Computed values

| Compound | Space group | Case | Theory | Result |
|---|---|---|---|---|
| TaIr2Al5 | I4/mmm | - | r2SCAN | bulk modulus 175 GPa |
| Hf-Re-Fe compound Hf2Re3Fe | R-3m | - | r2SCAN | net moment 0.50 μB/atom |
| ZrTi4Ir | C2/m | +0.75% biaxial strain in the (001) plane | r2SCAN | longest distance from Zr to its first shell of neighbours 3.237 Å; strain normal to the (001) plane -0.641 % |
| C15 HfW2 | Fd-3m | lattice parameters set to TaW2 values | PET-MAD-S 1.6 (machine-learned potential) | longitudinal speed of sound in a polycrystal 4.600 km/s; transverse speed of sound in a polycrystal 2.504 km/s; elastic Debye temperature 323.0 K |